Q: What does DFT (LDA) give for hexagonal lithium phosphide in P6_3/mmc?
A: The ΔEf is -0.76 eV/atom.

Task: estimate the DFT-r2SCAN result for tetragonal Li4Pd3Bi3 in I-4m2.
Answer: ΔEf -0.47 eV/atom

Q: What does DFT-HSE06 give for hexagonal YHPo in P-6m2?
A: The ΔEf is -1.12 eV/atom.

Task: estimate the r2SCAN+U result for orthorhombic LiGaF4 in Cmmm.
Answer: ΔEf -3.02 eV/atom

Experiment gives CsSCN (Pnma) a formation enthalpy of -50 kcal/mol (298 K, thiocyanate).
Task: estimate the r2SCAN+rVV10 result for orthorhombic cesium thiocyanate in Pnma.
Answer: ΔEf -0.58 eV/atom

Task: estimate the DFT-r2SCAN result for perovskite lanthanum rhodate.
Answer: ΔEf -2.39 eV/atom

In experiments on TiAl (P4/mmm), the formation enthalpy is -73 kJ/mol (from fcc Al and alpha-Ti).
Task: estimate the DFT-r2SCAN result for orthorhombic titanium aluminide in Cmcm.
Answer: ΔEf -0.39 eV/atom

Q: What does PBE0 give for AgNbMoO6 in P21?
A: The ΔEf is -1.93 eV/atom.

Task: estimate the DFT-r2SCAN result for CsCl-type LaIn in Pm-3m.
Answer: ΔEf -0.64 eV/atom

Q: What does DFT-r2SCAN give for Lu3CuC4 in Immm?
A: The ΔEf is -0.34 eV/atom.

Q: What does DFT-r2SCAN give for rhombohedral NaNdS2 in R-3m?
A: The ΔEf is -2.08 eV/atom.

Task: estimate the rev-vdW-DF2 result for tetragonal BaPtBr4 in I4/mcm.
Answer: ΔEf -1.16 eV/atom